Calculated properties

PBEsol predicts that CoHg3O4 (#8) has a magnetic moment of 0.0 μB per atom.

LDA gives Ti3VO8 (Cm) a magnetic moment of 0.1 μB per atom.

r2SCAN predicts that PbNi2TlF9 (#15) has a magnetic moment of 0.0 μB per atom.

PBE predicts that MnPt3O8 (#12) (-0.75% (001) biaxial strain) has a magnetic moment of 0.3 μB per atom.